{"compound": "ThN (100)/BaS (100)", "method": "r²SCAN+rVV10", "shortest nearest-neighbor distance across the interface [Å]": 2.98, "interfacial dipole [eV]": 0.544}
{"compound": "AlInAs2 (100) [zincblende (110)]/Sr3BiN (110)", "method": "r²SCAN+rVV10", "W_sep [J m⁻²]": 0.676, "shortest nearest-neighbor distance across the interface [Å]": 2.87, "interfacial dipole [eV]": 2.43}
{"compound": "Ar (111)/SiC2N4 (111)", "method": "r²SCAN+rVV10", "shortest nearest-neighbor distance across the interface [Å]": 3.29, "interfacial dipole [eV]": -0.178}
{"compound": "Al0.25Ga0.75As0.125Sb0.875/Al0.75Ga0.25As0.375Sb0.625 interface grown on GaSb(001)", "method": "HSE06 + spin-orbit coupling", "conduction band offset E_c(Al0.75Ga0.25As0.375Sb0.625) − E_c(Al0.25Ga0.75As0.125Sb0.875) [eV]": 0.126, "valence band offset E_v(Al0.25Ga0.75As0.125Sb0.875) − E_v(Al0.75Ga0.25As0.375Sb0.625) [eV]": 0.313, "calculated band gap of Al0.25Ga0.75As0.125Sb0.875 [eV]": 0.796, "calculated band gap of Al0.75Ga0.25As0.375Sb0.625 [eV]": 1.24}
{"compound": "NiSi/ZnSe (110) stack", "method": "DFT-r2SCAN", "interface energy per unit area [J m⁻²]": 1.46}
{"compound": "WSi2N4/In2Se3-up bilayer", "method": "r²SCAN+rVV10", "adhesion energy [meV/Å²]": 16.7, "van der Waals gap [Å]": 3.42, "interfacial dipole [eV]": -0.492}
{"compound": "FeNi3 (111)/Cu (111)", "method": "r²SCAN+rVV10", "W_sep [J m⁻²]": 4.20, "shortest nearest-neighbor distance across the interface [Å]": 2.50, "Φ(FeNi3) − Φ(Cu) [eV]": 0.149}
{"compound": "TiAl (101) contact on CaZnF4 (112)", "method": "r²SCAN+rVV10 with HSE06 band edges", "remark": "this method failed a lab check: a barrier's change between two metals on one substrate", "electron injection barrier [eV]": 1.51, "hole injection barrier [eV]": 6.31}
{"compound": "LiBr (100)/Rb2S3 (110)", "method": "r²SCAN+rVV10 with HSE06 band edges", "valence band offset E_v(LiBr) − E_v(Rb2S3) [eV]": -2.16, "conduction band offset E_c(LiBr) − E_c(Rb2S3) [eV]": 1.58}
{"compound": "Cu (100)/Cu3TaS4 (100)", "method": "r²SCAN+rVV10", "remark": "this method failed a lab check: work of separation", "W_sep [J m⁻²]": 1.03}
{"compound": "Al2BiSb", "space_group": "I-42d", "method": "r²SCAN+rVV10", "calculated E_g (direct) [eV]": 1.10, "calculated SOC-corrected band gap [eV]": 0.71}
{"compound": "cubic GaN (111)A/Si (111), coincidence cell 3", "method": "r²SCAN+rVV10 with HSE06 band edges", "valence band offset E_v(GaN) − E_v(Si) [eV]": -1.15, "conduction band offset E_c(GaN) − E_c(Si) [eV]": 0.735, "measured": "the interface of GaN with Si: valence band offset 1.8 eV (in size), conduction band offset 0.5 eV (in size)"}
{"compound": "KTaO3/PbHfxTi1−xO3 (x = 0.75) interface grown on YInO3(001)", "method": "a dielectric-dependent hybrid + spin-orbit coupling", "remark": "this method failed a lab check: barrier for electrons", "conduction band offset E_c(PbHf0.75Ti0.25O3) − E_c(KTaO3) [eV]": 0.324}
{"compound": "MgSe (100)/Y2Si2O7 (110)", "method": "r²SCAN+rVV10 with HSE06 band edges", "valence band offset E_v(MgSe) − E_v(Y2Si2O7) [eV]": 2.79, "conduction band offset E_c(MgSe) − E_c(Y2Si2O7) [eV]": -1.29}
{"compound": "Cd (10-11) contact on cubic CdS (110)", "method": "r²SCAN+rVV10 with HSE06 band edges", "remark": "this method failed a lab check: a barrier's change between two metals on one substrate", "electron injection barrier [eV]": 0.301, "hole injection barrier [eV]": 1.81}
{"compound": "a-SiO2/a-HfO2 (oxide layer: 75% Na + 25% B)", "method": "DFT-r2SCAN", "remark": "a learned potential made the glass", "added stack thickness Δt [Å]": 1.65, "per-cation energy referenced to the corresponding crystalline oxide [eV]": -1.02}
{"compound": "YAs/CdZnTe2 (110) stack", "method": "r²SCAN with HSE06 band edges", "remark": "this method failed a lab check: a barrier's change between two contacts on one III–V crystal; this method failed a lab check: a barrier's change between two nitrides or other such compounds on Si or Ge", "electron injection barrier [eV]": 0.461, "hole injection barrier [eV]": 1.02}
{"compound": "MnSe (100)/CuAlSe2 (110)", "method": "r²SCAN+rVV10", "W_sep [J m⁻²]": 0.621, "shortest nearest-neighbor distance across the interface [Å]": 2.48, "interfacial dipole [eV]": -1.06}
{"compound": "BeO (10-10)/PrN (100)", "method": "r²SCAN+rVV10", "W_sep [J m⁻²]": 0.778, "shortest nearest-neighbor distance across the interface [Å]": 1.74, "interfacial dipole [eV]": 1.26}
{"compound": "monolayer TiS3 on In(101)", "method": "r²SCAN+rVV10 with HSE06 band edges", "remark": "this method failed a lab check: a barrier's change between two contacts, against spectra", "electron injection barrier [eV]": 0.186, "hole injection barrier [eV]": 0.929}
{"compound": "alpha-cesium fluorosulfite", "method": "r²SCAN+rVV10", "volumetric mass density [g/cm3]": 3.56, "decomposition energy ΔE_d (compound minus competing phases) [meV/atom]": 55, "atomisation energy per atom [eV atom⁻¹]": 4.05}
{"compound": "KTaO3 (110)/ZnSe (110)", "method": "r²SCAN+rVV10 with HSE06 band edges", "valence band offset E_v(KTaO3) − E_v(ZnSe) [eV]": -3.36, "conduction band offset E_c(KTaO3) − E_c(ZnSe) [eV]": -2.28}
{"compound": "Pd (111)/SrSiO3 (10-1)", "method": "r²SCAN+rVV10", "shortest nearest-neighbor distance across the interface [Å]": 2.13, "interfacial dipole [eV]": 1.08}
{"compound": "BaAgSb (0001)/WSe2 (0001)", "method": "r²SCAN+rVV10", "W_sep [J m⁻²]": 0.433, "shortest nearest-neighbor distance across the interface [Å]": 3.27, "interfacial dipole [eV]": -2.27}